Crystal; Case; Theory; Remark; Gallium-71 quadrupolar coupling C_Q [MHz]
low-density a-InGaZnO4 (ρ = 5.24 g/cm³); Ga atom (bonded to 4 O at 1.81 to 1.90 Å), defect-free, melt-quenched sample 6; LAK on r2SCAN geometries; "such values missed their lab check; a learned potential made the glass"; -15.3